Computed values

Crystal; Space group; Method; Remark; Result
TaW4N5; Amm2; MACE-MPA-0 (machine-learned potential); without LO-TO splitting; ω_max(Γ) 555 cm⁻¹
Ba₂TlInSb₂; Cm; GGA-PBEsol; -; "directional harmonic mean hole mass ⟨1/m_h*⟩⁻¹ 0.350 m0; G_Hill 17.83 GPa; VRH-averaged elastic modulus E 45.12 GPa; maximum zone-centre phonon frequency ω_max of the modelled cell 130.3 cm⁻¹; enthalpy of mixing ΔH_mix from the P63mc end members BaTlSb and BaInSb 0.948 meV atom⁻¹; Poisson's ratio (Voigt–Reuss–Hill average) 0.265"
W₃Rh₅; Amm2; r²SCAN; -; frequency of the lowest Γ-point optical mode (negative values denote imaginary frequencies) 96.11 cm⁻¹
SnReS4; Cm; rVV10; without LO-TO splitting; ω_max(Γ) 377 cm⁻¹